Computed values

| formula | space group | system | method | surface energy [J/m²] |
|---|---|---|---|---|
| I₆NbTl | #146 | (21̄1̄3) surface plane | r²SCAN+rVV10 | 0.2 |